First-principles data

DFT-PBEsol run on cubic palladium ditelluride (#205), (001) facet, 13.1 Å slab finished: mean distance to the nearest neighbour = 2.691 Å, distance between the film's outermost nuclei = 11.64 Å, shortest distance between two atoms = 2.674 Å
DFT-PBE run on FeB-type lanthanum monosilicide (#62), (010) facet, 10.0 Å slab finished: mean distance to the nearest neighbour = 2.783 Å, distance between the film's outermost nuclei = 8.151 Å, shortest distance between two atoms = 2.397 Å
DFT-PBE run on TiAl4 (C2/m), (001) surface, 10.2 Å film finished: mean distance to the nearest neighbour = 2.718 Å, distance between the film's outermost nuclei = 8.642 Å, shortest distance between two atoms = 2.668 Å
DFT-PBEsol run on NiTi, slab cut parallel to the (010) plane, thickness ≈ 10 Å, Pd substituted for the outermost Ni finished: mean distance to the nearest neighbour = 2.474 Å, height between the outermost atoms = 8.268 Å, distance from a replaced site to the nearest atom of the rest of the film = 2.488 Å
PBE+D3(BJ) run on 1T-titanium diselenide, nanosheet, 2-layer slab finished: mean distance to the nearest neighbour = 2.544 Å, height between the outermost atoms = 9.074 Å, mean spacing of the layers = 5.936 Å
DFT-PBEsol run on orthorhombic nickel germanide (#62), (100) facet, 5.3 Å slab finished: mean distance to the nearest neighbour = 2.330 Å, distance between the film's outermost nuclei = 4.721 Å, shortest distance between two atoms = 2.296 Å
DFT-PBEsol run on AuAg (Pmmn), (010) surface, 12.1 Å film finished: mean distance to the nearest neighbour = 2.842 Å, distance between the film's outermost nuclei = 10.14 Å, shortest distance between two atoms = 2.829 Å
DFT-PBEsol run on orthorhombic CuAl7 (#47), (110) facet, 6.8 Å slab finished: mean distance to the nearest neighbour = 2.714 Å, distance between the film's outermost nuclei = 4.648 Å, shortest distance between two atoms = 2.597 Å
DFT-PBE run on Ga2Al3P3As2 (R3m), (11-20) surface, 4.0 Å film finished: mean distance to the nearest neighbour = 2.342 Å, distance between the film's outermost nuclei = 2.636 Å, shortest distance between two atoms = 2.298 Å
DFT-r2SCAN run on low quartz (silica), (0001) facet, 10.9 Å slab finished: mean distance to the nearest neighbour = 1.589 Å, distance between the film's outermost nuclei = 10.03 Å, shortest distance between two atoms = 1.513 Å
DFT-PBEsol run on orthorhombic lanthanum diantimonide (#64), (110) facet, 8.9 Å slab finished: mean distance to the nearest neighbour = 3.005 Å, distance between the film's outermost nuclei = 6.923 Å, shortest distance between two atoms = 2.869 Å
DFT-PBEsol run on zinc-blende AlP (F-43m), (110) surface, 5.8 Å film finished: mean distance to the nearest neighbour = 2.345 Å, distance between the film's outermost nuclei = 4.248 Å, shortest distance between two atoms = 2.327 Å